Computed values

DFT-PBEsol run on zinc-blende SiC finished: energy relative to the R3m phase = 0.21 meV per atom
DFT-PBEsol run on hexagonal ZnS [P63/mmc] finished: energy relative to the R3m phase = 292.9 meV per atom
DFT-PBEsol run on GeTe [F-43m] finished: energy relative to the R3m phase = 355.4 meV per atom
WC run on tetragonal CdMgTe2 [I-42d] finished: energy relative to the R3m phase = 0.26 meV per atom